revTPSS gives In2Ga3As4Sb(010) surface (Cm) (film 6.3 angstroms in thickness) (remark: doubtful: it includes the strain energy of another functional's geometry) an E_surf of 0.52 J/m².
PET-OMat-S (machine-learned potential) gives FeNi6(100) surface (C2/m) (film 12.4 angstroms in thickness) an E_surf of 2.34 J/m².
DFT-PBEsol predicts that β-MoB(001) surface (film 9.2 angstroms in thickness) has an E_surf of 3.83 J/m².
MEAM (force field) predicts that the (10-10) surface of CoNi (R-3m) (5.6 Å film) has an E_surf of 1.96 J/m².
optB88-vdW gives TaMoN2(10-10) surface (P-3m1) (film 7.5 angstroms in thickness) (remark: doubtful: it includes the strain energy of another functional's geometry) an E_surf of 2.37 J/m².
DFT (LDA) gives the (11-20) surface of Cd4HgS5 (R3m) (8.4 Å film) (remark: doubtful: it includes the strain energy of another functional's geometry) an E_surf of 0.47 J/m².
MEAM (force field) gives the (100) surface of CrNi3 (I4/mmm) (6.9 Å film) (remark: not the ground state) an E_surf of 1.92 J/m².
PET-OMAD-S (machine-learned potential) predicts that InGaAlSb3(100) surface (Imm2) (film 4.4 angstroms in thickness) has an E_surf of 0.45 J/m².
optB88-vdW gives B2 PtAl(110) surface (film 15.3 angstroms in thickness) (remark: doubtful: it includes the strain energy of another functional's geometry) an E_surf of 1.09 J/m².
DFT-PBE predicts that delta-AuSn(10-10) surface (P63/mmc) (film 3.8 angstroms in thickness) has an E_surf of 0.57 J/m².
DFT-PBE gives GaAl2PAs2(11-20) surface (P3m1) (film 7.9 angstroms in thickness) (remark: doubtful: it includes the strain energy of another functional's geometry) an E_surf of 0.69 J/m².
WC predicts that the (100) surface of Cu3Al2 (C2/m) (10.6 Å film) (remark: doubtful: it includes the strain energy of another functional's geometry) has an E_surf of 1.65 J/m².
DFT-PBEsol gives Ge2SiN4(010) surface (P21/m) (film 4.5 angstroms in thickness) an E_surf of 2.47 J/m².
DFT-PBEsol predicts that IrRhPd2(010) surface (C2/m) (film 6.8 angstroms in thickness) has an E_surf of 2.48 J/m².
SevenNet-l3i5 (machine-learned potential) gives Nb2C(11-20) surface (P-3m1) (film 6.3 angstroms in thickness) an E_surf of 2.63 J/m².
DFT-r2SCAN predicts that the (100) surface of WMoSi4 (Cmmm) (4.6 Å film) has an E_surf of 2.32 J/m².
MACE-MPA-0+D3(BJ) (machine-learned potential) predicts that InGa2Al2Sb5(11-20) surface (R3m) (film 8.9 angstroms in thickness) has an E_surf of 0.64 J/m².
SevenNet-0 (machine-learned potential) gives Nb2Cr2CN(110) surface (P4mm) (film 4.3 angstroms in thickness) an E_surf of 1.82 J/m².
PBE+rVV10L predicts that the (010) surface of Ge2Sb2Te5 (Cm) (12.0 Å film) (remark: doubtful: it includes the strain energy of another functional's geometry) has an E_surf of 0.29 J/m².
MACE-MPA-0 (machine-learned potential) predicts that Nb2W3Mo2(001) surface (C2/m) (film 14.0 angstroms in thickness) has an E_surf of 3.64 J/m².
PET-OMAD-S (machine-learned potential) predicts that BeHgZnTe3(010) surface (Cm) (film 6.4 angstroms in thickness) has an E_surf of 0.30 J/m².
EAM (force field) gives FeCoPt2(110) surface (Pmmm) (film 8.8 angstroms in thickness) an E_surf of 2.46 J/m².
DFT-PBEsol predicts that ZrTaC2(11-20) surface (R-3m) (film 4.8 angstroms in thickness) has an E_surf of 3.70 J/m².
DFT-PBEsol gives FeB-type TiSi(010) surface (film 7.3 angstroms in thickness) an E_surf of 2.19 J/m².